First-principles data

- Hf2Ta5MoC6 (P1), neutral Hf vacancy (site 1 of 2), 28-atom cell, from the pure elements: r2SCAN formation energy 4.68 eV
- Mg₇Ga₄ (P6̄m2, No. 187), neutral magnesium self-interstitial, Mg-rich limit, 33-atom supercell: r2SCAN formation energy 0.64 eV
- Hf₂AlN MAX phase, neutral nitrogen self-interstitial, 32-atom cell, μi = μi(pure element): r2SCAN (remark: doubtful) formation energy -0.66 eV
- Rb2LiLuCl6 (Fm-3m), neutral Lu vacancy, 40-atom cell, from the pure elements: PBEsol formation energy 11.41 eV
- Nb₃WSeTe₇ (Cm, No. 8), neutral tellurium-site vacancy (site 3 of 7), 36-atom cell, μi = μi(pure element): LDA (remark: doubtful: it includes the strain energy of another functional's geometry) formation energy 2.69 eV
- Ta₃In (Pm3̄n, No. 223), neutral indium-on-tantalum antisite defect, Ta-rich limit, 32-atom supercell: PBEsol formation energy -0.36 eV
- Cu₇GaAl₄ (P1̄, No. 2), neutral copper-site vacancy (next to 5 Al, 6 Cu and 1 Ga), 24-atom cell, μi = μi(pure element): r2SCAN formation energy 0.89 eV
- Al5P4As (Cm), neutral P-on-As antisite, 50-atom cell, from the pure elements: PBEsol+D3(BJ) (remark: doubtful: it includes the strain energy of another functional's geometry) formation energy -0.27 eV